Pb2SnMg2Se5 in I4mm was studied in DFT-r2SCAN, where its mean electron effective mass equals 0.16 electron masses. zinc-blende BeS in F-43m was studied in optPBE-vdW, where its mean electron effective mass equals 0.38 electron masses.